DFT results

## huntite-type LaSc3B4O12
DFT (LDA) results
remark: doubtful: it includes the strain energy of another functional's geometry
formation energy from the elements: -3.34 eV atom⁻¹

## hexagonal ordered W0.5Mo0.5S2 (P-6m2)
DFT-r2SCAN results
remark: doubtful: it includes the strain energy of another functional's geometry
formation energy from the elements: -0.97 eV atom⁻¹

## PtSSe, 2D sheet
DFT-PBEsol results
formation energy from the elements: -0.37 eV atom⁻¹

## tetragonal ordered SrHf0.5Zr0.5O3 (P4mm)
DFT-PBEsol results
formation energy from the elements: -3.42 eV atom⁻¹

## trigonal ordered K0.75Na0.25Hg2 (P3m1)
PET-OMat-S (machine-learned potential) results
formation energy from the elements: -0.24 eV atom⁻¹

## monoclinic ordered Ge0.75Si0.25O2 (C2/m)
DFT (LDA) results
formation energy from the elements: -2.25 eV atom⁻¹

## Ca2NdIn (Fm-3m)
MACE-MPA-0 (machine-learned potential) results
formation energy from the elements: -0.09 eV atom⁻¹

## Sr2BiTaO6 (R-3)
DFT-PBEsol results
formation energy from the elements: -2.63 eV atom⁻¹

## trigonal In3NPAs (P3m1)
PET-MAD-S 1.6 (machine-learned potential) results
formation energy from the elements: -0.11 eV atom⁻¹

## rhombohedral AgInOS (R3m)
DFT-PBEsol results
formation energy from the elements: -0.61 eV atom⁻¹

## triclinic TaNbO5 (P1), P1-ordered, unlike-pair fraction 67%
MACE-MPA-0 (machine-learned potential) results
formation energy from the elements: -2.89 eV atom⁻¹

## Al2CS (P3m1)
DFT (LDA) results
formation energy from the elements: -0.51 eV atom⁻¹

## rhombohedral RbCd2BO3F2 (R32)
SevenNet-l3i5 (machine-learned potential) results
formation energy from the elements: -1.98 eV atom⁻¹

## Hg2ZnS3 (C2)
DFT-PBE results
formation energy from the elements: -0.32 eV atom⁻¹

## hexagonal Ta6VSiC4 (P-6m2)
PET-OMat-S (machine-learned potential) results
formation energy from the elements: -0.49 eV atom⁻¹

## VCoSi (F-43m)
SevenNet-l3i5 (machine-learned potential) results
formation energy from the elements: -0.43 eV atom⁻¹

## orthorhombic WTiO4 (Cmmm)
DFT (LDA) results
remark: doubtful: it includes the strain energy of another functional's geometry
formation energy from the elements: -2.78 eV atom⁻¹

## monoclinic ordered W0.75Mo0.25Se2 (Pm)
vdW-DF-cx results
formation energy from the elements: -0.50 eV atom⁻¹

## orthorhombic BaPbHfZrO6 (Pmmm)
DFT-PBEsol results
formation energy from the elements: -3.01 eV atom⁻¹

## Na5Cl3Br2 (Immm)
DFT-PBEsol results
formation energy from the elements: -1.77 eV atom⁻¹

## cubic Zn3AsSb (Pm-3m)
DFT-PBEsol results
formation energy from the elements: 0.43 eV atom⁻¹

## rhombohedral ordered Ga0.2Al0.8P (R3m)
PET-OMat-S (machine-learned potential) results
formation energy from the elements: -0.59 eV atom⁻¹

## rhombohedral ordered GaAs0.5Sb0.5 (R3m)
DFT-PBEsol results
formation energy from the elements: -0.19 eV atom⁻¹

## monoclinic YInSc4Al2N8 (Cm)
PET-MAD-S 1.6 (machine-learned potential) results
formation energy from the elements: -1.51 eV atom⁻¹